Computed values

Crystal, Symmetry, Case, measured, Functional, Result
ZrTa2N, P4/nmm, -, -, DFT (r2SCAN), "spin polarisation of the current, negative for the minority spin 0.00 %; lowest plasma frequency of any direction 3.84 eV; highest plasma frequency of any direction 4.83 eV; resistivity times mean free path 11.6 10⁻¹⁶ Ω m²; resistivity times mean free path, along the best axis 10.6 10⁻¹⁶ Ω m²; resistivity times mean free path, along the worst axis 14.4 10⁻¹⁶ Ω m²"
AgHg₂InSe₄, "Cm, #8", -, -, DFT (r2SCAN), energy of formation -0.38 eV per atom
Ni₄SnAs₃, "P6̄m2, #187", -, -, DFT (r2SCAN), bulk modulus 142 GPa
Cu₂CdSiS₄, "I4̄2m, #121", -, -, r²SCANh, net moment 0.00 μB per atom
In2BiSb, I-42d, -, -, rev-vdW-DF2, density 6.22 g/cm³; energy above competing phases 29 meV/atom; states at Fermi level 0.03 per eV per atom
In₂ZrSe₃, "P2₁/m, #11", -, -, DFT (r2SCAN), electronic permittivity by r2SCAN 11.97
β-bismuth tetratitanate, -, -, "Bi2Ti4O11 (monoclinic, C2/c): optical gap = 3.24 eV (powder, UV-Vis diffuse reflectance)", hybrid DFT (HSE06), theoretical band gap 3.57 eV
Ga4SbSe3, I4/mmm, -, -, r²SCAN+rVV10, energy of formation -0.33 eV per atom
TiV15O24, P1, -, -, r²SCAN+U, bulk modulus 218 GPa
ZnIn₂SnP₄, "I4̄, #82", temperature: 300, -, r²SCAN+rVV10, lattice thermal conductivity in its best direction at 300 K by the Boltzmann equation in r2SCAN 40.96 W/(m K); mean lattice thermal conductivity with one isotope of each element at 300 K by the Boltzmann equation in r2SCAN 42.71 W/(m K); share of the heat-carrying phonons' scattering that is by four-phonon collisions at 300 K by the Boltzmann equation in r2SCAN 22.1 %; free path beyond which half of the heat is carried at 300 K by the Boltzmann equation in r2SCAN 507.4 nm; lattice thermal conductivity along a at 300 K by the Boltzmann equation in r2SCAN 40.96 W/(m K); lattice thermal conductivity along b at 300 K by the Boltzmann equation in r2SCAN 40.96 W/(m K)
Cu3Al, Pmmn, -, -, DFT (r2SCAN), theoretical band gap 0.00 eV
Lu₂Co₁₂P₇, "P6̄, #174", (101̄1) facet, -, DFT (r2SCAN), surface energy 2.19 J/m²
2H-tungsten ditelluride, -, -, -, vdW-DF-cx, net moment 0.00 μB per atom
CuMg14ZnO16, Pmmm, -, -, r²SCAN+U, "highest vibration at Γ, without the longitudinal shift 627 cm⁻¹; share of the strongest infrared line in the strength of all 27 %; strength of the strongest infrared line 5202 km/mol per formula unit; strength per volume of all the infrared lines 64.52 km/mol per Å³; frequency of the strongest infrared line 391 cm⁻¹"
Cu₂InAlSe₃S, "P1, #1", -, -, DFT (r2SCAN), electronic permittivity by r2SCAN 8.06
Cu2MgGeTe4, I-42m, -, -, r²SCAN+rVV10, density 5.43 g/cm³; energy above competing phases 31 meV/atom; cohesive energy 3.31 eV/atom
Be₂SnGeP₄, "I4̄, #82", -, -, Boltzmann equation in the hybrid HSE06, "share of the lattice thermal conductivity that is tunnelling between modes at 300 K by the Boltzmann equation in HSE06 0.00 %; ratio of the best direction's lattice thermal conductivity to the worst's at 300 K by the Boltzmann equation in HSE06 1.16; lattice thermal conductivity in its worst direction at 300 K by the Boltzmann equation in HSE06 37.72 W/(m K); mean width of the phonons, as a share of their frequency, at 300 K by the Boltzmann equation in HSE06 0.20 %; mean lattice thermal conductivity in HSE06 at 300 K 41.9 W/(m K)"
LiAg3O2, Ibam, -, density = 7.04 g/cm³, DFT (r2SCAN), density 7.18 g/cm³; energy above competing phases -26 meV/atom; cohesive energy 3.31 eV/atom
ordered AlSb₀.₅As₀.₅, "P4̄m2, #115", -, -, "PBEsol, with the gap widened to HSE06's", electronic permittivity with the gap widened to HSE06's 9.4; static permittivity with the gap widened to HSE06's 11.1
HfZnGa, "P6̄m2, #187", -, -, DFT (PBEsol), density 10.65 g/cm³; energy above competing phases 20 meV/atom; states at Fermi level 0.35 per eV per atom
LaFe₉Si₄, "I4/mcm, #140", -, -, DFT (r2SCAN), energy of formation -0.29 eV per atom
CaNd₂ZrN₄, "Fmm2, #42", -, -, DFT (r2SCAN), hydrostatic piezoelectric coefficient 8.7 pC/N; least principal strain coefficient in a field along the polar axis -10.8 pC/N; largest piezoelectric shear coefficient 60.8 pC/N; largest coupling of a shear thickness vibration 34.4 %
SrZn2O3, Pmn21, -, -, DFT (r2SCAN), volume 13.8 Å³ per atom
Sc₂Ni₃, "I4/mmm, #139", -, -, DFT (r2SCAN), density 6.10 g/cm³; energy above competing phases 141 meV/atom; cohesive energy 4.74 eV/atom; states at Fermi level 0.62 per eV per atom